NbSi7N8O4 (space group P1, No. 1), far pair
functional: DFT (LDA)
net spin magnetic moment per cell: 1.999 Bohr magnetons
max. atomic spin moment ms: 0.751 Bohr magnetons

ScLi3B2O6 (space group P21/c, No. 14), F substituting for O (FO) (site 3 of 3), 1 in 24
functional: DFT-PBEsol
net spin magnetic moment per cell: 0.943 Bohr magnetons
max. atomic spin moment ms: 0.201 Bohr magnetons

potassium bismuth disulfide (space group P-3m1, No. 164), neutral Bi monovacancy (VBi), 36-atom cell
functional: DFT-r2SCAN
remark: doubtful: the moment doesn't fit the electron count, so bands are partly filled on this k-mesh
net spin magnetic moment per cell: 2.755 Bohr magnetons
max. atomic spin moment ms: 0.124 Bohr magnetons

Zn2HgSeTe2 (space group P3m1, No. 156), Au substituting for Zn (AuZn) (site 2 of 4), 1 in 12
functional: r2SCAN+D3(BJ)-ATM
remark: doubtful: the moment doesn't fit the electron count, so bands are partly filled on this k-mesh
net spin magnetic moment per cell: 0.554 Bohr magnetons
max. atomic spin moment ms: 0.046 Bohr magnetons

LaSrNaF6 (space group P3, No. 143), O substituting for F (OF) (next to 8 F, 1 La, 1 Na and 2 Sr), 5.56% O
functional: DFT-r2SCAN
net spin magnetic moment per cell: 1 Bohr magnetons
max. atomic spin moment ms: 0.904 Bohr magnetons

In2PAs (space group P3m1, No. 156), Si substituting for P (SiP) (site 3 of 4), 1 in 12
functional: DFT-HSE06
remark: doubtful
net spin magnetic moment per cell: 0.000 Bohr magnetons
max. atomic spin moment ms: 0.000 Bohr magnetons

Sr2AlNbO6 (space group Fm-3m), Zr substituting for Nb, 1 in 4
functional: MS1
remark: doubtful
net spin magnetic moment per cell: 0.331 Bohr magnetons
max. atomic spin moment ms: 0.028 Bohr magnetons

Hf5ZrN4O6 (space group Cm), neutral Hf vacancy (site 3 of 5), 32-atom cell
functional: DFT-PBEsol
net spin magnetic moment per cell: 3.967 Bohr magnetons
max. atomic spin moment ms: 0.859 Bohr magnetons

MgLi2Cl4 (space group Cmmm, No. 65), Sb substituting for Mg (SbMg), 1 in 4
functional: DFT-PBEsol
net spin magnetic moment per cell: 1 Bohr magnetons
max. atomic spin moment ms: 0.327 Bohr magnetons

gadolinium sulfofluoride (space group P4/nmm, No. 129), neutral S monovacancy (VS), 24-atom cell
functional: DFT-HSE06
remark: doubtful
net spin magnetic moment per cell: 56.75 Bohr magnetons
max. atomic spin moment ms: 6.900 Bohr magnetons

CrBa5N5 (space group C2/m, No. 12), Na substituting for Ba (NaBa) (site 2 of 4), 1 in 20
functional: r2SCAN+rVV10
net spin magnetic moment per cell: 1 Bohr magnetons
max. atomic spin moment ms: 0.042 Bohr magnetons

uranium(IV) oxysulfide (space group P4/nmm, No. 129), As substituting for S (AsS), 1 in 8
functional: DFT-PBEsol
net spin magnetic moment per cell: 14.35 Bohr magnetons
max. atomic spin moment ms: 1.536 Bohr magnetons

Ga7Te10 (space group R32, No. 155), Au substituting for Ga (AuGa) (site 1 of 3), 1 in 14
functional: DFT-HSE06
remark: doubtful
net spin magnetic moment per cell: 1.999 Bohr magnetons

CuBS2 (space group I-42d, No. 122), Fe substituting for B (FeB), 1 in 8
functional: DFT-r2SCAN
net spin magnetic moment per cell: 5 Bohr magnetons
max. atomic spin moment ms: 3.457 Bohr magnetons

ZnC4H4O4 (space group C2, No. 5), N substituting for C (NC) (3-fold site), 1 in 16
functional: DFT-PBEsol
net spin magnetic moment per cell: 1 Bohr magnetons
max. atomic spin moment ms: 0.303 Bohr magnetons

Tl3NaBr4 (space group Cmmm, No. 65), Te substituting for Br (TeBr) (next to 2 Na and 4 Tl), 12.5% Te
functional: DFT-PBEsol
remark: doubtful
net spin magnetic moment per cell: 0.218 Bohr magnetons
max. atomic spin moment ms: 0.076 Bohr magnetons

AgBaTeF (space group P4/nmm, No. 129), Cd substituting for Ag (CdAg), 25% Cd
functional: SOGGA
remark: doubtful
net spin magnetic moment per cell: 0.139 Bohr magnetons
max. atomic spin moment ms: 0.026 Bohr magnetons

Ru2LaBa3O9 (space group P63/mmc, No. 194), Rh substituting for Ru (RhRu), 1 in 4
functional: r2SCAN+D3(BJ)
remark: doubtful: the cells may be in different spin or electronic states, so their differences needn't come from the stated change
net spin magnetic moment per cell: 7 Bohr magnetons
max. atomic spin moment ms: 1.532 Bohr magnetons

α-Y2NCl3, O substituting for Cl (OCl) (3-fold site), 1 in 12
functional: r2SCAN+D3(BJ)-ATM
net spin magnetic moment per cell: 1 Bohr magnetons
max. atomic spin moment ms: 0.761 Bohr magnetons

La3Sr3Na3O2F16 (space group P1, No. 1), middle pair
functional: MS1
net spin magnetic moment per cell: 2 Bohr magnetons
max. atomic spin moment ms: 0.732 Bohr magnetons

LiLa2FeO6 (space group R-3), Te substituting for Fe, 1 in 4
functional: DFT-PBEsol
remark: not the ground state
net spin magnetic moment per cell: 8 Bohr magnetons
max. atomic spin moment ms: 2.043 Bohr magnetons

VSr3Si2O8 (space group P-3m1, No. 164), Sn substituting for Si (Sn_Si), 1 in 6
functional: DFT-r2SCAN
net spin magnetic moment per cell: 9 Bohr magnetons
max. atomic spin moment ms: 2.289 Bohr magnetons

elpasolite-type K2LiFeF6 (space group Fm-3m), neutral Li vacancy, 40-atom cell
functional: r2SCAN+rVV10
net spin magnetic moment per cell: 19 Bohr magnetons
max. atomic spin moment ms: 4.160 Bohr magnetons

zirconium trisulphide (space group P21/m, No. 11), Mn substituting for S (MnS) (site 1 of 3), 1 in 24
functional: r2SCAN+rVV10
remark: doubtful: the moment doesn't fit the electron count, so bands are partly filled on this k-mesh
net spin magnetic moment per cell: 4.419 Bohr magnetons
max. atomic spin moment ms: 4.158 Bohr magnetons

HfPbSc2O6 (space group R3, No. 146), Mg substituting for Sc (MgSc) (site 2 of 2), 1 in 8
functional: TM
net spin magnetic moment per cell: 1 Bohr magnetons
max. atomic spin moment ms: 0.211 Bohr magnetons

Ga4AlP3As2 (space group Cm), neutral Al-on-As antisite (next to 2 Al and 2 Ga), 30-atom cell
functional: DFT-r2SCAN
remark: doubtful: the moment doesn't fit the electron count, so bands are partly filled on this k-mesh
net spin magnetic moment per cell: 0.606 Bohr magnetons
max. atomic spin moment ms: 0.091 Bohr magnetons

PtHf2S6 (space group P-3m1, No. 164), I substituting for S (IS) (site 3 of 3), 1 in 24
functional: DD-r2SCANH
remark: doubtful
net spin magnetic moment per cell: 0.500 Bohr magnetons
max. atomic spin moment ms: 0.050 Bohr magnetons

ferroelectric LiNbO3 (space group R3c), Zn substituting for Li, 1 in 8
functional: SCAN+rVV10
remark: doubtful
net spin magnetic moment per cell: 0.316 Bohr magnetons
max. atomic spin moment ms: 0.063 Bohr magnetons

HgAgPS4 (space group Pc, No. 7), neutral P on the Hg site (PHg), 28-atom cell
functional: PBEsol+D3
net spin magnetic moment per cell: 1 Bohr magnetons
max. atomic spin moment ms: 0.378 Bohr magnetons

CsKCd2Sb2 (space group P-3m1), neutral Sb-on-Cd antisite, 24-atom cell
functional: DFT-r2SCAN
remark: doubtful: the moment doesn't fit the electron count, so bands are partly filled on this k-mesh
net spin magnetic moment per cell: 0.667 Bohr magnetons
max. atomic spin moment ms: 0.183 Bohr magnetons

Cs2Mn3Te4 (space group Ibam), neutral Te vacancy, 36-atom cell
functional: DFT-PBEsol
remark: not the ground state; doubtful: it relaxed to a cell whose proportions differ from the given one's by over 8%
net spin magnetic moment per cell: 58 Bohr magnetons
max. atomic spin moment ms: 4.363 Bohr magnetons

Mn4MgO8 (space group C2, No. 5), S substituting for O (SO) (site 4 of 4), 1 in 16
functional: DFT-PBEsol
net spin magnetic moment per cell: 0.000 Bohr magnetons
max. atomic spin moment ms: 3.169 Bohr magnetons